{"compound": "interstitial O near the a-Al₂O₃/a-In₃GaZn₂O₈ interface", "system": "2.9 Å into amorphous Al₂O₃ from interface 2, bonded to 2 Al + 1 In at charge +2 and to 2 Al + 1 Zn at charge -2", "method": "TASK", "remark": "one site in one model; includes a wider rearrangement of the stack; the defect moves or rebonds away from this site; not converged with the cell's size; its depth differs with its charge; the same calculation in HSE06 missed its lab check", "Hubbard U of the defect level, U_eff, with q = -1 as the middle charge state [eV]": -0.84}
{"compound": "In replacing Hf near the interface of an amorphous HfO₂ layer on amorphous In₃GaZn₂O₈", "system": "2.1 Å deep in the a-HfO₂ layer measured from interface 2, bonded to 7 O", "method": "HISS", "remark": "one site in one model; involves a charge at which the stack's own anions bond to each other; the same calculation in HSE06 missed its lab check", "Hubbard U of the defect level, U_eff, with q = 0 as the middle charge state [eV]": -1.21}
{"compound": "interstitial H near the a-La₂O₃/a-HfO₂ interface", "system": "6.3 Å from interface 2 in a-La₂O₃, bonded to 1 O for q = +1 and to 4 La for q = -1", "method": "HISS", "remark": "one site in one model; the H stays a proton, with its electrons on the stack's own atoms; its depth differs with its charge; the same calculation in HSE06 missed its lab check", "Hubbard U of the defect level, U_eff, with q = 0 as the middle charge state [eV]": -1.78}
{"compound": "interstitial O near the a-SiO₂/a-InGaZnO₄ interface", "system": "distance to interface 1 = 3.7 Å, in a-InGaZnO₄, CN(O) = 1 at q = +2, CN(Ga) = 2 and CN(In) = 1 at q = -2", "method": "TASK", "remark": "one site in one model; includes a wider rearrangement of the stack; the defect moves or rebonds away from this site; its depth differs with its charge; the same calculation in HSE06 missed its lab check", "Hubbard U of the defect level, U_eff, with q = 0 as the middle charge state [eV]": 0.97}
{"compound": "P on In's site near the interface of pseudomorphic In0.5Ga0.5As on InP(001)", "system": "3.8 Å into the InP from interface 1, at a site bonded to 4 P", "method": "HSE06", "remark": "one site in one model; this method missed its lab check", "Hubbard U of the defect level, U_eff, with q = +1 as the middle charge state [eV]": 0.10, "Hubbard U of the defect level, U_eff, with q = 0 as the middle charge state [eV]": 0.73}
{"compound": "V_N near the a-Al₂O₃/a-Si₃N₄ interface", "system": "4.1 Å deep in the a-Si₃N₄ layer measured from interface 2, bonded to 2 Si", "method": "r2SCAN", "remark": "one site in one model; its rebonding leaves an atom further out short of a bond; not converged with the cell's size; the same calculation in HSE06 missed its lab check", "Hubbard U of the defect level, U_eff, with q = +2 as the middle charge state [eV]": -0.39}
{"compound": "H_i near the SiO₂/Si₀.₅Ge₀.₅(001) interface, Si₀.₅Ge₀.₅ coherently strained to Si", "system": "5.4 Å from interface 1 in a-SiO₂, bonded to 1 O for q = +1 and to 1 Si for q = -1", "method": "TASK", "remark": "one site in one model; its depth differs with its charge; the same calculation in HSE06 missed its lab check", "Hubbard U of the defect level, U_eff, with q = 0 as the middle charge state [eV]": -0.43}
{"compound": "a C vacancy near the interface of SiO2 on the polar faces of 4H-SiC (model 3)", "system": "0.7 Å into the 4H-SiC from interface 2, the C face, (000-1), of 4H-SiC against SiO2, at a site bonded to 4 Si", "method": "HISS", "remark": "one site in one model; the defect moves or rebonds away from this site; includes a wider rearrangement of the stack; the same calculation in HSE06 missed its lab check", "Hubbard U of the defect level, U_eff, with q = 0 as the middle charge state [eV]": 6.37, "Hubbard U of the defect level, U_eff, with q = -1 as the middle charge state [eV]": -2.47}
{"compound": "N vacancy near the interface of SiO2 on Si3N4 (model 2)", "system": "2.2 Å deep in the a-Si₃N₄ layer measured from interface 2, bonded to 3 Si", "method": "r2SCAN", "remark": "one site in one model; the defect moves or rebonds away from this site; the same calculation in HSE06 missed its lab check", "Hubbard U of the defect level, U_eff, with q = -2 as the middle charge state [eV]": -0.29}
{"compound": "interstitial O near the interface of monoclinic HfO2(001) on amorphous SiO2", "system": "2.1 Å into the monoclinic HfO2 from interface 1, bonded to 1 O at charge +2, bonded to 1 Hf + 2 Si at charge -2", "method": "r2SCAN", "remark": "one site in one model; includes a wider rearrangement of the stack; the defect moves or rebonds away from this site; not converged with the cell's size; the same calculation in HSE06 missed its lab check", "Hubbard U of the defect level, U_eff, with q = -1 as the middle charge state [eV]": -0.45}
{"compound": "an O vacancy near the interface of amorphous La2O3 on amorphous SiO2", "system": "3.3 Å into the amorphous SiO2 from interface 1, at a site bonded to 2 Si", "method": "HISS", "remark": "one site in one model; not converged with the cell's size; the same calculation in HSE06 missed its lab check", "Hubbard U of the defect level, U_eff, with q = -1 as the middle charge state [eV]": -0.81}
{"compound": "As vacancy near the interface of pseudomorphic In₀.₅Al₀.₅As on In₀.₅Ga₀.₅As(001)", "system": "z = 5.1 Å into In₀.₅Al₀.₅As, with z = 0 at interface 1, site surrounded by 2 Al and 2 In nearest neighbours", "method": "r2SCAN", "remark": "one site in one model; the same calculation in HSE06 missed its lab check", "Hubbard U of the defect level, U_eff, with q = 0 as the middle charge state [eV]": -0.11}
{"compound": "H interstitial near the amorphous HfO₂/monolayer WSe₂ interface", "system": "depth 0.3 Å in 1L-WSe₂ (from interface 2), 1 O neighbours at q = +1, 1 Se neighbours at q = -1", "method": "r²SCAN+rVV10", "remark": "one site in one model; includes a wider rearrangement of the stack; the defect moves or rebonds away from this site; its depth differs with its charge; the same calculation in HSE06 missed its lab check", "Hubbard U of the defect level, U_eff, with q = 0 as the middle charge state [eV]": -2.16}
{"compound": "a Si vacancy near the interface of Si3N4 on Si(111)", "system": "0.7 Å into the Si from interface 1, at a site bonded to 1 N + 3 Si", "method": "TASK", "remark": "one site in one model; a nearby site is lower; a lower state of another sort isn't counted; the defect moves or rebonds away from this site; includes a wider rearrangement of the stack; the same calculation in HSE06 missed its lab check", "Hubbard U of the defect level, U_eff, with q = +1 as the middle charge state [eV]": 0.02, "Hubbard U of the defect level, U_eff, with q = 0 as the middle charge state [eV]": 0.55}
{"compound": "Al vacancy near the interface of pseudomorphic Al₀.₂₅Ga₀.₇₅N on GaN(0001)", "system": "GaN (0001̄) N-face against Al₀.₂₅Ga₀.₇₅N, interface 2, 6.1 Å into Al₀.₂₅Ga₀.₇₅N, site bonded to 4 N", "method": "r2SCAN", "remark": "one site in one model; the defect moves or rebonds away from this site; a broken-symmetry spin state; the same calculation in HSE06 missed its lab check", "Hubbard U of the defect level, U_eff, with q = +2 as the middle charge state [eV]": -0.32, "Hubbard U of the defect level, U_eff, with q = +1 as the middle charge state [eV]": -0.02}
{"compound": "Ga vacancy near the interface between SiO₂ and GaN(11̄00)", "system": "z = 0.6 Å into GaN, with z = 0 at interface 2, site surrounded by 3 N and 1 O nearest neighbours", "method": "r2SCAN", "remark": "one site in one model; includes a wider rearrangement of the stack; the carrier is trapped on other atoms nearby; not converged with the cell's size; the same calculation in HSE06 missed its lab check", "Hubbard U of the defect level, U_eff, with q = +2 as the middle charge state [eV]": -0.38, "Hubbard U of the defect level, U_eff, with q = +1 as the middle charge state [eV]": 1.76, "Hubbard U of the defect level, U_eff, with q = 0 as the middle charge state [eV]": 0.92}
{"compound": "interstitial H near the interface of SiO2 on the polar faces of Al0.25Ga0.75N", "system": "0.0 Å into the amorphous SiO2 from interface 2, the N face, (000-1), of Al0.25Ga0.75N against SiO2, bonded to 1 O at charge +1, bonded to 1 N at charge -1", "method": "HSE06", "remark": "one site in one model; the H stays a proton, with its electrons on the stack's own atoms; its depth differs with its charge; this method missed its lab check", "Hubbard U of the defect level, U_eff, with q = 0 as the middle charge state [eV]": -0.19}
{"compound": "low-density a-InGaZnO₄ (5.24 g/cm³) with interstitial O", "system": "at a site where it rests at charge 0 as a peroxide ion, with O bonded to Ga at 1.93 Å, Zn at 2.25 Å, In at 2.48 Å, and O bonded to Zn at 2.11 Å, In at 2.15 Å, Zn at 2.38 Å", "method": "DD-PBE0", "remark": "a learned potential made the glass; not checked against measurements, and a related check on crystals missed; a single hole may be bound too weakly; one site in one model; includes a lasting rearrangement of the glass; a lower form of another sort isn't counted", "correlation energy U [eV]": -1.00}
{"compound": "oxygen interstitial (O_i) in the vicinity of the Si(001)–SiO₂ interface (structural model 3)", "system": "0.1 Å into the Si from interface 1, bonded to 2 Si at charge 0, bonded to 2 Si at charge -2", "method": "HSE06", "remark": "one site in one model; its rebonding leaves an atom further out short of a bond; this method missed its lab check", "Hubbard U of the defect level, U_eff, with q = -1 as the middle charge state [eV]": -2.76}
{"compound": "As vacancy near the interface of pseudomorphic In₀.₅Ga₀.₅P on GaAs(001)", "system": "4.9-Å depth into GaAs relative to interface 1, bonded to 4 Ga atoms", "method": "TASK", "remark": "one site in one model; the same calculation in HSE06 missed its lab check", "Hubbard U of the defect level, U_eff, with q = +2 as the middle charge state [eV]": -0.35, "Hubbard U of the defect level, U_eff, with q = +1 as the middle charge state [eV]": 1.10, "Hubbard U of the defect level, U_eff, with q = 0 as the middle charge state [eV]": -0.06}
{"compound": "interstitial Ga near the a-Al₂O₃/a-InGa₃Zn₂O₈ interface", "system": "distance to interface 2 = 5.2 Å, in a-Al₂O₃, CN(O) = 4 at q = +3, CN(O) = 1 at q = +1", "method": "r2SCAN", "remark": "one site in one model; the same calculation in HSE06 missed its lab check", "Hubbard U of the defect level, U_eff, with q = +2 as the middle charge state [eV]": -0.42}
{"compound": "an N vacancy near the interface of Si3N4 on the polar faces of GaN", "system": "2.2 Å into the amorphous Si3N4 from interface 2, the N face, (000-1), of GaN against Si3N4, at a site bonded to 3 Si", "method": "HISS", "remark": "one site in one model; not converged with the cell's size; the same calculation in HSE06 missed its lab check", "Hubbard U of the defect level, U_eff, with q = 0 as the middle charge state [eV]": 0.65}
{"compound": "interstitial H near the interface of amorphous SiO2 on β-Ga2O3(-201)", "system": "1.6 Å into the amorphous SiO2 from interface 2, bonded to 1 O at charge +1, bonded to 1 Ga at charge -1", "method": "HISS", "remark": "one site in one model; the H stays a proton, with its electrons on the stack's own atoms; not converged with the cell's size; its depth differs with its charge; the same calculation in HSE06 missed its lab check", "Hubbard U of the defect level, U_eff, with q = 0 as the middle charge state [eV]": -3.82}
{"compound": "O vacancy near the amorphous Al₂O₃/β-Ga₂O₃(2̄01) interface", "system": "3.1 Å deep in the a-Al₂O₃ layer measured from interface 1, bonded to 3 Al", "method": "HSE06", "remark": "one site in one model; a lower structure may be missing; this method missed its lab check", "Hubbard U of the defect level, U_eff, with q = +1 as the middle charge state [eV]": -0.87}